Calculated properties

Calculations on the (100) surface of Ru₃Ir (space group Imm2) (4.1 Å film) with PET-OMAD-S (machine-learned potential) yield a surface formation energy of 3.5 J/m2.
With HSE, we obtain for YGe₂ (space group Fddd) a DOS within ~0.4 eV of EF of 0.306 states/eV per atom.
With HSE, we obtain for the (112̄0) surface of ZrNbRuC (space group P6̄m2) (6.2 Å film) a theoretical electronic band gap of 0.0 eV.
Calculations on the (001) surface of TiPt (space group Pnma) (10.9 Å film) with r²SCAN yield a theoretical electronic band gap of 0.0 eV.
Calculations on the (100) surface of CaRh2Si2 (space group I4/mmm) (6.1 Å film) with HSE yield an electron work function of 4.3 eV.
Calculations on the (100) surface of Zr₂Rh₂Au (space group P4/mbm) (11.0 Å film) with HISS (remark: doubtful: the cells may differ in a second way, such as a distortion that only some of them made, so their differences needn't come from the stated change) yield an electron work function of 3.5 eV.
Calculations on a substitutional sodium impurity at the cadmium site (NaCd) in CsRbCd₂Sb₂ (space group P4mm) (1 in 8) with vdW-DF2 (remark: doubtful: it includes the strain energy of another functional's geometry) yield an energy of substitution of -0.7 eV.
With r²SCAN, we obtain for a neutral Ni vacancy (next to 3 As) in La2Ni2AsP (space group P-6m2) (24-atom cell, from the pure elements) a formation energy E_f of 0.5 eV.